Calculated properties

An Ag-on-W substitution (Ag_W) in hexagonal WO3 in No. 191 (16.7% Ag-doped) was studied in PBEsol (remark: doubtful: the moment doesn't fit the electron count, so bands are partly filled on this k-mesh), where its total magnetic moment per cell equals 0.682 μB and its maximum local spin moment equals 0.062 μB. Within PBEsol, a Pd-on-Fe substitution (Pd_Fe) in L12 PtFe3 (1/24 substitution) (remark: doubtful) is found to have a total magnetic moment per cell of 63.19 μB. Within SOGGA11, a neutral vacancy on the Bi sublattice (V_Bi) in monoclinic cesium bismuth oxide (CsBiO2) in No. 15 (32-atom supercell) is found to have a total magnetic moment per cell of 1 μB and a maximum local spin moment of 0.225 μB. Within LDA, Li substituting for W in 2H-WSe2 in P63/mmc (1 in 18) (remark: doubtful: the moment doesn't fit the electron count, so bands are partly filled on this k-mesh) is found to have a total magnetic moment per cell of 2 μB and a maximum local spin moment of 0.166 μB. Within PBEsol, a neutral vacancy on the Y sublattice (V_Y) (11-fold site) in hexagonal yttrium nickel antimonide (Y6NiSb2) in No. 189 (27-atom supercell) (remark: doubtful) is found to have a total magnetic moment per cell of 0.000 μB and a spin polarization ratio near the Fermi energy of 0.29 %. Within r²SCAN+D3(BJ)-ATM, a P-on-O substitution (P_O) (4-fold site) in rhombohedral lanthanum titanium oxide (La4Ti3O12) in No. 148 (1/24 substitution) is found to have a total magnetic moment per cell of 1 μB and a maximum local spin moment of 0.542 μB. A Zn-on-Ga substitution (Zn_Ga) (site 2 of 4) in trigonal Al4Ga4TeSe7 in No. 156 (1/16 substitution) was studied in r²SCAN+rVV10 (remark: doubtful: the moment doesn't fit the electron count, so bands are partly filled on this k-mesh), where its total magnetic moment per cell equals 0.741 μB and its maximum local spin moment equals 0.066 μB. Within PBEsol, a Sc-on-Ba substitution (Sc_Ba) (12-fold site) in monoclinic barium niobium oxide (Ba2Nb2O7) in No. 4 (1/8 substitution) (remark: doubtful: it relaxed to a cell whose proportions differ from the given one's by over 8%) is found to have a total magnetic moment per cell of 0.333 μB and a maximum local spin moment of 0.038 μB. Within LDA+U, a Te-on-vanadium substitution (Te_V) in scheelite-type VYO4 (1/4 substitution) is found to have a total magnetic moment per cell of 0.996 μB and a maximum local spin moment of 0.192 μB. Within LDA, a neutral vacancy on the F sublattice (V_F) (site 4 of 4) in orthorhombic thallium cadmium zirconium fluoride (TlCdZrF7) in No. 63 (40-atom supercell) is found to have a total magnetic moment per cell of 1 μB. Within PBEsol, a neutral Na-on-Sc antisite in Cs2NaScH6 in Fm-3m (40-atom cell) is found to have a total magnetic moment per cell of 2 μB and a maximum local spin moment of 0.236 μB. A Re-on-Hg substitution (Re_Hg) in zincblende HgSe in No. 216 (1/16 substitution) was studied in r²SCAN (remark: doubtful: the moment doesn't fit the electron count, so bands are partly filled on this k-mesh), where its total magnetic moment per cell equals 0.747 μB and its maximum local spin moment equals 0.166 μB. Neutral antisite La on the Te sublattice (La_Te) in rhombohedral NiLa2Ba2Te2O12 in No. 148 (38-atom supercell) was studied in r²SCAN, where its total magnetic moment per cell equals 1 μB and its maximum local spin moment equals 1.687 μB. Neutral antisite N on the C sublattice (N_C) (site 1 of 2) in triclinic ReK3C4N4O2 in No. 2 (28-atom supercell) was studied in r²SCAN, where its total magnetic moment per cell equals 1 μB. A P-on-O substitution (P_O) (2-fold site) in monoclinic KN2O2SF5 in No. 11 (1/8 substitution) was studied in rVV10, where its total magnetic moment per cell equals 1 μB and its maximum local spin moment equals 0.255 μB. Be substituting for Si (site 2 of 2) in FeSi2 in Cmce (1 in 16) was studied in PBEsol (remark: doubtful: the moment doesn't fit the electron count, so bands are partly filled on this k-mesh), where its total magnetic moment per cell equals 1.615 μB and its maximum local spin moment equals 0.515 μB. A P-on-Si substitution (P_Si) in trigonal VSr3Si2O8 in No. 164 (1/6 substitution) was studied in BEEF-vdW (remark: doubtful), where its total magnetic moment per cell equals 9.926 μB. A Te-on-Nb substitution (Te_Nb) in monoclinic barium lanthanum niobium oxide (Ba2LaNbO6) in No. 12 (1/4 substitution) was studied in PBEsol (remark: doubtful), where its total magnetic moment per cell equals 0.110 μB and its maximum local spin moment equals 0.019 μB. Within optB88-vdW, a neutral vacancy on the O sublattice (v_O) (site 8 of 10) in triclinic tantalum niobium vanadium oxide (TaNbV2O10) in No. 1 (28-atom supercell) is found to have a total magnetic moment per cell of 2 μB and a maximum local spin moment of 0.887 μB. Within PBEsol+SOC, a neutral Mo-on-Y antisite (site 1 of 2) in Y2SiMoO8 in C2 (24-atom cell) is found to have a total magnetic moment per cell of 2.99 μB, a maximum local spin moment of 2.109 μB and a largest single-atom μ_orb (magnitude) of 0.085 μB. Within r²SCAN, a F-on-O substitution (F_O) (site 4 of 8) in monoclinic lanthanum aluminum tantalum oxide (LaAlTa2O8) in No. 8 (12.5% F-doped) (remark: doubtful) is found to have a total magnetic moment per cell of 0.333 μB and a maximum local spin moment of 0.077 μB. A neutral vacancy on the Ni sublattice (V_Ni) in orthorhombic NiTeO4 in No. 74 (24-atom supercell) was studied in PBEsol (remark: not the ground state), where its total magnetic moment per cell equals 4 μB and its maximum local spin moment equals 1.520 μB. A Te-on-As substitution (Te_As) in monoclinic PdBaAsO5 in No. 15 (1/4 substitution) was studied in PBEsol (remark: doubtful), where its total magnetic moment per cell equals 0.333 μB and its maximum local spin moment equals 0.046 μB. An As-on-S substitution (As_S) (site 1 of 2) in triclinic SnC2N2S2 in No. 2 (1/8 substitution) was studied in LDA, where its total magnetic moment per cell equals 0.999 μB and its maximum local spin moment equals 0.282 μB.